Simulation summary

According to PBEsol, Sn4CuCo in R-3m has a density of states within about 0.2 eV of the Fermi level of 0.423 states/eV per atom, a shear modulus (Hill average) of 32.84 GPa, a Young's modulus (Hill average) of 87.73 GPa, an elastic constant C11 of 132.4 GPa, an elastic constant C12 of 68.11 GPa and an elastic constant C13 of 70.36 GPa. At the rev-vdW-DF2 level, a sheet of Ge2SSe in Pmc21 (2 layers) shows a cleavage energy of 0.5 J/m2. At the LDA level, CuCoLa2C in P4/mmm shows a density of states within about 0.4 eV of the Fermi level of 0.616 states/eV per atom. At the vdW-DF3-opt1 level, a neutral N interstitial (N_i) in Mo4C3Si in Pmm2 (32-atom cell) shows a density of states within about 0.4 eV of the Fermi level of 0.336 states/eV per atom. At the vdW-DF2 level, a Ta atom occupying a Mo lattice site (Ta_Mo) in majindeite (Mo3Mg2O8) (1 in 6) (remark: doubtful: a label or description may not fit the structure that was computed) shows a density of states within about 0.4 eV of the Fermi level of 0.158 states/eV per atom. At the MACE-MPA-0 (machine-learned potential) level, ZrCoZn in P-62m shows a volume of 16 Å³/atom. According to r2SCAN, the (100) surface plane of PtRb2As2 in Cmcm (13.2 Å film) has a mean distance to the nearest neighbour of 2.830 Å, a distance between the film's outermost nuclei of 11.94 Å and a shortest distance between two atoms of 2.435 Å. According to HSE06, MoIr2Rh4Ga in P4/mmm has an elastic constant C33 of 494.0 GPa, an elastic constant C44 of 218.5 GPa, a highest zone-centre vibration of the computed cell of 268.1 cm⁻¹, an energy of mixing from MoRh6Ga and MoIr6Ga in the P4/mmm structure of 4.055 meV/atom, a Poisson's ratio (Hill average) of 0.269 and a longitudinal speed of sound in a polycrystal of 5.987 km/s.